B3LYP run on SnS (P3m1), -0.75% biaxial strain in the (0001) plane finished: calculated E_gap = 1.25 eV; vs experimental value: unstrained SnS (orthorhombic distorted rocksalt): band gap = 1.1 eV
HSE06 run on Ba-Co-Sn compound Ba2CoSn (R3m) finished: calculated E_gap = 0.00 eV
PBEsol run on Hf-Zr-Cu-Zn compound HfZrCuZn (P4mm), cell parameters taken from HfZrPdZn finished: bulk resistivity × MFP, basal plane = 10.48 10⁻¹⁶ Ω m², ρλ product along [001] = 16.41 10⁻¹⁶ Ω m²
MACE-MPA-0 (machine-learned potential) run on Zr8Pt2AgAu (I4/mmm), -2.4% biaxial strain in the (100) plane, other dimensions held finished: energy difference ΔE with respect to the unstrained lattice = 24.48 meV atom⁻¹, ⟨σ_∥⟩ (tension positive) = -8.780 GPa
optB88-vdW run on Mg-Ru-Pd-In compound MgRuPdIn (F-43m), -2.4% (111) biaxial strain finished: mean atomic volume = 16.1 Å³/atom
r²SCAN+rVV10 run on SrCr2C2 (I4/mmm), +1% biaxial strain in the (001) plane finished: magnetic moment per atom = 0.81 Bohr magnetons per atom
HSE06 run on Al4InSb3As2 (I-4m2) finished: C13 = 43.94 GPa, C33 = 90.44 GPa, C44 = 43.13 GPa, VRH Poisson's ratio = 0.261, calculated Vickers hardness (empirical relation) = 5.140 GPa, longitudinal wave speed c_L in a polycrystal = 4.883 km/s
MACE-MPA-0 (machine-learned potential) run on sodium lithium cadmium oxide NaLiCdO2 (C2/m), +0.75% (001) biaxial strain finished: lowest zone-center optical phonon frequency (negative if imaginary) = 55.60 cm⁻¹
r²SCAN+D3(BJ)-ATM run on Cd2KCsAsP (C2/m) finished: mean atomic volume = 30.7 Å³/atom
HSE06 run on Ge4SnS3Se2 (Imm2) finished: mean atomic volume = 22.8 Å³/atom
OFR2 run on AuY2LiO2Te2 (P-4m2), +1.6% uniaxial strain parallel to [100] finished: energy difference ΔE with respect to the unstrained lattice = 1.630 meV atom⁻¹, uniaxial stress σ (positive in tension) = 1.840 GPa
PBEsol+U run on AgCuSe4O10 (P-1) finished: magnetic moment per atom = 0.00 Bohr magnetons per atom
N12 run on HfSn2O6 (P-31m), +2.4% uniaxial strain along [0001] finished: energy difference ΔE with respect to the unstrained lattice = 3.228 meV atom⁻¹, uniaxial stress σ (positive in tension) = 3.901 GPa
MACE-MPA-0+D3(BJ) (machine-learned potential) run on MgAu2SiO4 (C2/m) finished: incompressibility = 160 GPa
r²SCAN+SOC run on CdZnTe2 (Pmm2), +2% biaxial strain in the (001) plane finished: calculated minimum vertical band gap = 1.014 eV
rev-vdW-DF2 run on Hf2BC (Amm2) finished: mean atomic volume = 12.1 Å³/atom